DFT results

Calculations on an AlCo<sub>2</sub>Zr<sub>2</sub>(010) slab in Immm (13.0-Å-thick slab) with DFT (r2SCAN) yield a DOS near E<sub>F</sub> (about ±0.2 eV) of 0.794 states/eV per atom.
Calculations on a neutral Au-on-Se antisite in GaAuSe<sub>2</sub> in P4<sub>2</sub>/m (32-atom supercell, referenced to the pure elements) with MACE-MPA-0 (machine-learned potential) yield a defect formation energy of 1.96 eV.